Ag$_3$AuIn$_4$O$_8$ (R$\bar{3}$m, #166) by r2SCANh -> energy of mixing from AgInO2 and AuInO2 in the R-3m structure -11.17 meV/atom
AgAuIn2O4 (P2/m) by SevenNet-l3i5+D3(BJ) (machine-learned potential) -> energy of mixing from AgInO2 and AuInO2 in the R-3m structure -11.25 meV/atom